compound, system, theory, remark, result
"α-Al2O3(1-102) after hydroxylation, with 4.1 OH/nm² in terminal and 4.1 OH/nm² in bridging positions", "surface Al atom (bonded to 6 O; 1.7 Å below the adsorbate-free surface's top heavy atom) beside reacted HCl (split into Cl (on Al) and H (on O)), surface coverage 0.82 nm⁻²", PBEsol ΔSCF on r2SCAN+rVV10 geometries, "its lab check passed, but had no case like this; its calibration, in a metal, may not carry over; other products may be lower", "EB(Al 2p3/2) (adsorbate-free surface E_vac = 0, calibrated to one experimental line) 78.92 eV"
clean Al(111) surface, "surface Al atom (bonded to 8 Al, and to O of the adsorbate; 0.2 Å above the adsorbate-free surface's top heavy atom; one of 2 alike) beside reacted RuO4 (split into O3Ru (on Al) and O (on Al)), surface coverage 0.91 nm⁻²", PBEsol ΔSCF on r2SCAN+rVV10 geometries, "its lab check passed, but had no case like this; other products may be lower", "Al 2p3/2 core-level binding energy (CLBE, Fermi-level reference, aligned to one measured peak) 73.14 eV; XPS chemical shift of Al 2p3/2 from the substrate component 0.50 eV"
AlN (0001) face with adsorbed fluorine (F/top-layer Al atomic ratio = 0.75), "surface Al atom (bonded to 3 N, and to F of the adsorbate; 4.4 Å below the adsorbate-free surface's top heavy atom) beside reacted CF2 (split into C (on Al and N) and 2 × F (on Al)), surface coverage 1.00 nm⁻²", PBEsol ΔSCF on r2SCAN+rVV10 geometries, "its lab check passed, but had no case like this; the slab has an unscreened polarization field; the slab's own field lowers the top's lines by roughly 0.55 eV against the substrate's; its calibration, in a metal, may not carry over; other products may be lower", "EB(Al 2p3/2) (adsorbate-free surface E_vac = 0, calibrated to one experimental line) 80.54 eV"